Simulation summary

Mg2CdZnO4 (R3m) / GGA-PBEsol / elastic constant C13: 98.75 GPa / elastic constant C33: 300.8 GPa / elastic constant C44: 68.22 GPa / ν (Hill average): 0.292 / longitudinal sound speed in the polycrystalline material: 6.712 km/s / speed of sound (shear waves, polycrystal): 3.638 km/s
tetragonal WPd2In (P4/mmm, tetragonal) / GGA-PBEsol (remark: doubtful) / room-temperature resistivity: 16.1 μΩ-cm
monoclinic GeSiCSn (Cc, monoclinic), external pressure of 5 GPa / mBJ / theoretical direct band gap: 0.450 eV
tetragonal ScGa2AlN4 (P-4m2, tetragonal) / MN15-L / average electron effective mass: 0.29 m0